Calculated properties

SevenNet-0 (machine-learned potential) gives In3BN4 (P-43m, no. 215) a longitudinal speed of sound in a polycrystal of 5.924 km/s, a transverse speed of sound in a polycrystal of 3.036 km/s and an elastic Debye temperature of 429.9 K. r2SCAN predicts that La2Zn2I (P-6m2) has a formation energy of -0.84 eV/atom. HSE06 gives BeZn3O4 (I-42m, no. 121) (at 5 GPa) (remark: without LO-TO splitting) a highest zone-center phonon of 703 cm-1. r2SCAN predicts that Ba5Bi2OTe (P4/mmm) (remark: without LO-TO splitting) has a highest zone-center phonon of 210 cm-1.